Calculated properties

Q: What does r²SCAN+rVV10 give for I41/amd Sn(100) on P63/mmc Cr2AlC(10-10), fit 3?
A: The work of separation is 1.56 J/m², the shortest distance across is 2.60 Å and the contact potential is -0.385 eV.

Q: What does r²SCAN+rVV10 give for P-3m1 MgBe2N2(0001) on R-3c CaCO3(0001)?
A: The work of separation is 0.655 J/m², the shortest distance across is 1.81 Å and the interface dipole is 0.185 eV.